Simulation summary

## Th₃CeO₈ [I4/mmm]
r2SCAN meta-GGA results
crystallographic density D_x: 9.30 g/cc
decomposition energy ΔE_d (compound minus competing phases): 6 meV atom⁻¹
atomisation energy per atom: 7.78 eV atom⁻¹

## Co₂YB₂ [Fddd]
r2SCAN meta-GGA results
crystallographic density D_x: 6.38 g/cc
atomisation energy per atom: 5.67 eV atom⁻¹
DOS at E_F: 0.411 per eV per atom

## OsNi₂Ta₅Se₂ [P4mm]
r²SCAN+rVV10 results
crystallographic density D_x: 13.56 g/cc
decomposition energy ΔE_d (compound minus competing phases): 171 meV atom⁻¹
atomisation energy per atom: 6.91 eV atom⁻¹
DOS at E_F: 0.83 per eV per atom

## CrLi₂Cl₄ [C2/m]
DFT (PBE) results
crystallographic density D_x: 2.41 g/cc
decomposition energy ΔE_d (compound minus competing phases): 53 meV atom⁻¹
atomisation energy per atom: 3.34 eV atom⁻¹

## TaMn2Pt3Sb3 [Imm2]
r2SCAN meta-GGA results
crystallographic density D_x: 11.21 g/cc
decomposition energy ΔE_d (compound minus competing phases): 18 meV atom⁻¹
atomisation energy per atom: 4.91 eV atom⁻¹

## Cs6PtSeI2 [P4mm]
r²SCAN+rVV10 results
crystallographic density D_x: 4.70 g/cc
decomposition energy ΔE_d (compound minus competing phases): 79 meV atom⁻¹
atomisation energy per atom: 2.71 eV atom⁻¹

## SnGa₂Au₂Mg [P4₂/nnm]
r2SCAN meta-GGA results
crystallographic density D_x: 9.03 g/cc
decomposition energy ΔE_d (compound minus competing phases): 60 meV atom⁻¹
atomisation energy per atom: 3.20 eV atom⁻¹
DOS at E_F: 0.32 per eV per atom

## Fe₄K₃Cl₁₂ [Pm]
r²SCAN+U+rVV10 results
crystallographic density D_x: 2.80 g/cc
decomposition energy ΔE_d (compound minus competing phases): 43 meV atom⁻¹
DOS at E_F: 0.23 per eV per atom

## In₃Te₄ [R-3m]
r²SCAN+rVV10 results
crystallographic density D_x: 6.55 g/cc
decomposition energy ΔE_d (compound minus competing phases): 23 meV atom⁻¹
atomisation energy per atom: 2.97 eV atom⁻¹
DOS at E_F: 0.18 per eV per atom

## Os₂ReWB₂ [P3m1]
r2SCAN meta-GGA results
crystallographic density D_x: 18.04 g/cc
decomposition energy ΔE_d (compound minus competing phases): 95 meV atom⁻¹
atomisation energy per atom: 7.53 eV atom⁻¹
DOS at E_F: 0.35 per eV per atom

## PbFCl-type CaHCl [P4/nmm]
r2SCAN meta-GGA results
crystallographic density D_x: 2.54 g/cc
decomposition energy ΔE_d (compound minus competing phases): -31 meV atom⁻¹
atomisation energy per atom: 3.65 eV atom⁻¹
experiment: density = 2.45 g/cm³ (PbClF type, 298 K)

## PaNF₂ [Cmcm]
r²SCAN+rVV10 results
crystallographic density D_x: 7.49 g/cc
decomposition energy ΔE_d (compound minus competing phases): 319 meV atom⁻¹
atomisation energy per atom: 6.37 eV atom⁻¹

## Cu2S [Cmcm]
r2SCAN meta-GGA results
crystallographic density D_x: 5.44 g/cc
decomposition energy ΔE_d (compound minus competing phases): 20 meV atom⁻¹
atomisation energy per atom: 3.78 eV atom⁻¹
experiment: Cu2S (chalcocite, monoclinic, P21/c): density = 5.6 g/cm³; Cu2S (phase not stated): cohesive energy = 3.55 eV per atom (heats of formation)

## K₆Po₂Te [P-62m]
r²SCAN+rVV10 results
crystallographic density D_x: 3.46 g/cc
decomposition energy ΔE_d (compound minus competing phases): -1 meV atom⁻¹
atomisation energy per atom: 2.55 eV atom⁻¹

## Fe₂CaAsN [Cmcm]
r2SCAN meta-GGA results
crystallographic density D_x: 5.56 g/cc
decomposition energy ΔE_d (compound minus competing phases): -28 meV atom⁻¹
atomisation energy per atom: 4.49 eV atom⁻¹
DOS at E_F: 0.06 per eV per atom

## MoBe₂N₃ [P6₃/mmc]
r2SCAN meta-GGA results
crystallographic density D_x: 5.03 g/cc
atomisation energy per atom: 5.40 eV atom⁻¹
DOS at E_F: 0.31 per eV per atom

## CrMnS₂ [P-4m2]
r2SCAN meta-GGA results
crystallographic density D_x: 3.45 g/cc
decomposition energy ΔE_d (compound minus competing phases): 131 meV atom⁻¹
atomisation energy per atom: 4.04 eV atom⁻¹
DOS at E_F: 0.45 per eV per atom

## Ta₂Zr₅B₁₃ [P-6m2]
DFT (PBE) results
crystallographic density D_x: 7.67 g/cc
decomposition energy ΔE_d (compound minus competing phases): 53 meV atom⁻¹
atomisation energy per atom: 7.32 eV atom⁻¹
DOS at E_F: 0.13 per eV per atom

## BeCo₃Ti₃B₂ [P-62m]
r2SCAN meta-GGA results
crystallographic density D_x: 6.16 g/cc
atomisation energy per atom: 5.52 eV atom⁻¹
DOS at E_F: 0.365 per eV per atom

## FeCrO₄H₂ [Pm]
r²SCAN+rVV10 results
crystallographic density D_x: 4.52 g/cc
decomposition energy ΔE_d (compound minus competing phases): 7 meV atom⁻¹
atomisation energy per atom: 4.82 eV atom⁻¹

## Ga₂Au₅Nb [Pbam]
r2SCAN meta-GGA results
crystallographic density D_x: 13.90 g/cc
decomposition energy ΔE_d (compound minus competing phases): 77 meV atom⁻¹
atomisation energy per atom: 3.75 eV atom⁻¹
DOS at E_F: 0.46 per eV per atom

## Bi₂EuO₄ [C2/m]
r²SCAN+rVV10 results
crystallographic density D_x: 8.41 g/cc
atomisation energy per atom: 4.61 eV atom⁻¹
DOS at E_F: 0.70 per eV per atom

## TaTiS₄ [P2/m]
r²SCAN+rVV10 results
crystallographic density D_x: 5.10 g/cc
decomposition energy ΔE_d (compound minus competing phases): -6 meV atom⁻¹
atomisation energy per atom: 5.63 eV atom⁻¹
DOS at E_F: 0.37 per eV per atom

## AlRhRuSc₆ [Immm]
r2SCAN meta-GGA results
crystallographic density D_x: 4.46 g/cc
decomposition energy ΔE_d (compound minus competing phases): 16 meV atom⁻¹
atomisation energy per atom: 4.91 eV atom⁻¹
DOS at E_F: 0.98 per eV per atom

## CsMnFeF6 [P41]
r2SCAN meta-GGA results
crystallographic density D_x: 4.10 g/cc
decomposition energy ΔE_d (compound minus competing phases): -9 meV atom⁻¹
atomisation energy per atom: 4.42 eV atom⁻¹

## MoVFeO₇ [P-1]
r²SCAN+U results
crystallographic density D_x: 2.21 g/cc
decomposition energy ΔE_d (compound minus competing phases): 67 meV atom⁻¹

## Mo₅SiP₂ [I4/mcm]
DFT (PBE) results
crystallographic density D_x: 8.38 g/cc
decomposition energy ΔE_d (compound minus competing phases): 115 meV atom⁻¹
atomisation energy per atom: 5.77 eV atom⁻¹
DOS at E_F: 0.99 per eV per atom

## VBe₂F₆ [P-1]
r²SCAN+U results
crystallographic density D_x: 2.87 g/cc
decomposition energy ΔE_d (compound minus competing phases): 55 meV atom⁻¹

## IrUO₆ [R-3]
r2SCAN meta-GGA results
crystallographic density D_x: 7.58 g/cc
decomposition energy ΔE_d (compound minus competing phases): 124 meV atom⁻¹
atomisation energy per atom: 5.56 eV atom⁻¹
DOS at E_F: 0.15 per eV per atom

## Al₂Li₂SeSCl₄ [Cc]
r²SCAN+rVV10 results
crystallographic density D_x: 2.34 g/cc
decomposition energy ΔE_d (compound minus competing phases): 13 meV atom⁻¹
atomisation energy per atom: 3.89 eV atom⁻¹

## KRbI₂ [R-3m]
r²SCAN+rVV10 results
crystallographic density D_x: 3.43 g/cc
decomposition energy ΔE_d (compound minus competing phases): 1 meV atom⁻¹
atomisation energy per atom: 2.87 eV atom⁻¹

## elpasolite ScNaCs₂F₆
r2SCAN meta-GGA results
crystallographic density D_x: 4.33 g/cc
decomposition energy ΔE_d (compound minus competing phases): -49 meV atom⁻¹
atomisation energy per atom: 4.76 eV atom⁻¹